Computed values

zincblende boron monophosphide, Bi dopant on a P site, μi = μi(pure element) for every species / HSE06 hybrid DFT (remark: not checked against measurements) / formation energy with Fermi level in mid gap: 4.04 eV / most stable charge with Fermi level in mid gap: 0.00 e / formation energy with Fermi level at valence band top (charge 0): 4.04 eV
the reaction Ru(hfac)2(CO)2(g) + SiH4(g) → Ru(s) + SiH3OC(CF3)(CHC(CF3)(O))(g) + Hhfac(g) + 2 CO(g), Hhfac: hexafluoroacetylacetone (enol), hfac: hexafluoroacetylacetonate / r2SCAN+rVV10//rev-vdW-DF2 (remark: this method missed its lab check, putting depositions too far uphill) / electronic reaction energy: 1.98 eV / reaction free energy with each gas at 1 bar (200 °C): 0.11 eV / reaction free energy with each gas at 1 bar (300 °C): -0.27 eV / reaction free energy with each gas at 1 bar (400 °C): -0.64 eV
amorphous Ta2O5 with 4.7 OH per nm², C atom (bonded to 2 H, O and C) of intact adsorbed EtOH, coverage 0.79 per nm² / HSE06 ΔSCF on r2SCAN+rVV10 geometries (remark: not checked against measurements; one small patch, and a learned potential made the glass; the surface is metastable, as it has a lower form) / core-level C 1s binding-energy shift (relative to C bonded to 2 H, O and C in gaseous EtOH): -0.91 eV
β-trisilicon tetranitride, Si-B pair (Si_N–B_Si), nitrogen site having 3 silicon neighbours, mean distance 1.74 Å, excess of spin-up over spin-down worth 1 μB at charge -1 and 0 μB at charge -2, charge -1 relaxed to a metastable form / HSE06 hybrid DFT (remark: one charge is never the lowest (negative U); the same atoms are lower as another defect; such energies were too low in their lab check) / vertical emission energy if radiative (electron capture at charge -1): 1.28 eV / vertical photoionization energy (electron release from charge -2): 3.20 eV / vertical emission energy if radiative (hole capture at charge -2): 2.56 eV / vertical photoionization energy (hole release from charge -1): 4.48 eV
bare monoclinic HfO2(-111), ordered monolayer of the phosphonic acid C7H9O3P (R-PO(OH)2 → RPO3H* + H*, R = benzyl, H* on a surface anion), 2.29 molecules per nm², 1 per cell / r2SCAN+rVV10 on rev-vdW-DF2 geometries (remark: not checked against measurements; protons moved, so the layer isn't quite the equation's product) / reaction energy per molecule (from the uncoated surface and the gas, negative if favourable): -4.52 eV
individual In adatom at the Pt(111) B-step with triangular microfacets / RPBE (remark: the same calculation in r2SCAN+rVV10 missed its lab check on barriers; the program warned about an electronic state) / hopping barrier on the upper terrace: 0.087 eV / barrier for descending the step by a hop, from its upper edge: 0.178 eV / Ehrlich-Schwoebel barrier by a hop (descent saddle less terrace saddle): 0.156 eV / barrier for descending the step by exchange, from its upper edge: 0.822 eV / Ehrlich-Schwoebel barrier by exchange (descent saddle less terrace saddle): 0.799 eV
orthorhombic lead zirconium oxide, Nb dopant on a Pb site, Wyckoff letter h, multiplicity 4, 8-fold coordinated by O, mean bond length 2.73 Å / HSE06 hybrid DFT / distance from the Nb atom to its nearest neighbour, O (charge -5): 2.18 Å / displacement of the Nb atom from the lattice site (charge -5): 1.41 Å
beta-gallia (space group C2/m), Li-Al pair (Li_Ga–Al_Ga), charge 0, spin 1, on the Ga site with 4 O at a mean 1.84 Å and the Ga site with 6 O at a mean 2.00 Å, about C1 symmetry, nucleus: O with 1 Ga at 1.90 Å, 1 Al at 1.94 Å and 1 Li at 1.98 Å, 3.06 Å from the atom with the most spin / PBEsol on HSE06 geometries / isotropic ¹⁷O hyperfine coupling a: -15.2 MHz / axial ¹⁷O hyperfine coupling b (A∥ = a + 2b): -46.5 MHz / quadrupole coupling eQVzz/h of ¹⁷O: -8.01 MHz / net spin on the atom (in its Voronoi cell): 0.611 electrons
magnesia, vanadium dopant on a Mg site, q = 0, S = 3/2, near-Oh symmetry / PBEsol on HSE06 geometries / net spin on all the Mg atoms: 0.08 electrons / net spin on all the O atoms: 0.33 electrons / net spin on all the V atoms: 2.58 electrons
elemental silicon, vacancy-Bi pair (V_Si–Bi_Si), charge +1, spin 1, about Cs symmetry, nucleus: Si with 4 Si at 2.35 to 2.36 Å, 5.89 Å from the atom with the most spin, mean of 2 alike / DD-PBE0 on HSE06 geometries (remark: the ground state is unsure; the isotropic part lacks core polarization) / isotropic ²⁹Si hyperfine coupling a: -4.91 MHz / axial ²⁹Si hyperfine coupling b (A∥ = a + 2b): -0.89 MHz
alpha-aluminium oxide, Cu-La pair (Cu_i–La_Al), charge +3, spin 1, about C1 symmetry, nucleus: O with 1 Cu at 1.92 Å and 4 Al at 1.93 to 2.14 Å, 1.92 Å from the atom with the most spin / PBEsol on HSE06 geometries (remark: the sign means little, as η is near 1) / quadrupole coupling eQVzz/h of ¹⁷O: -3.29 MHz
amorphous In-Ga oxide (In:Ga = 1:5), O atom (bonded to 2 In and 2 Ga; 2.98 Å from the defect) at an O vacancy holding two H (charge +2; as one H on metal and a hydroxyl; the missing O was bonded to 1 In and 2 Ga; nearest metals Ga at 1.8 Å, Ga at 1.9 Å, In at 2.3 Å, Ga at 3.1 Å and Ga at 3.3 Å) / r2SCAN meta-GGA (remark: not checked against measurements; a learned potential made the glass; without the cell's charged background, about 0.2 eV higher per unit of positive charge; with the core hole its sign may differ) / initial-state O 1s binding-energy shift (relative to its element's mean in the defect-free film): 0.57 eV / initial-state O 1s binding-energy shift (relative to the same atom without the defect): -0.07 eV
third intermediate in the aqueous cleavage of the Si-N bond of Si(OSiH3)(NH2)2-NHSiH3 (a cluster model of silicon oxynitride) by HF with HCl, 3 further explicit waters, etchant at 1 mol/L, its parts already together, associative path; at this point: adduct / B3LYP-D4/C-PCM / Si-N distance (bond to the leaving group): 1.927 Å / Si-F distance (new bond): 1.703 Å / angle between the new bond and the bond to the leaving group: 179 degrees
monoclinic ZrO2 (space group P21/c), Al on Zr's site next to Hf on Zr's site, charge 0, spin 1/2, about C1 symmetry, nucleus: Al with 6 O at 1.85 to 2.11 Å, part of the defect, 2.11 Å from the atom with the most spin / PBEsol on HSE06 geometries (remark: a lower, rearranged state exists; the isotropic part lacks core polarization) / isotropic ²⁷Al hyperfine coupling a: -15.6 MHz / axial ²⁷Al hyperfine coupling b (A∥ = a + 2b): 0.51 MHz
a-InGaZnO (In:Ga:Zn = 2:1:2), O atom (bonded to 1 In, 1 Ga and 1 Zn; 3.25 Å from the defect) at an O vacancy with one H 2.2 Å away (charge -1; as H on metal; the missing O was bonded to 3 In and 1 Ga; the metals nearest to the vacant site are Ga at 1.6 Å, In at 2.2 Å, In at 2.5 Å, In at 2.5 Å and Ga at 3.4 Å) / LAK on r2SCAN geometries (remark: such values missed their lab check; a learned potential made the glass; it may ionize in a larger cell; metals trap two of the electrons, and in HSE06 such forms are almost never as stable as charge +1) / quadrupole coupling C_Q of ¹⁷O: 4.71 MHz
amorphous Ga-Zn mixed oxide with a molar Ga-to-Zn ratio of 1:5, Zn atom (bonded to 5 O; 3.06 Å from the defect) at interstitial H (charge -1; as a hydroxyl; nearest metals Zn at 2.3 Å, Zn at 2.3 Å, Zn at 2.4 Å, Zn at 2.6 Å and Zn at 2.9 Å) / r2SCAN meta-GGA (remark: such values missed their lab check; a learned potential made the glass; it may ionize in a larger cell; metals trap two of the electrons, and in HSE06 such forms are almost never as stable as charge +1; includes a lasting rearrangement of the glass; the sign means little, as η is near 1) / quadrupole coupling C_Q of ⁶⁷Zn: 8.4 MHz / field-gradient asymmetry η: 1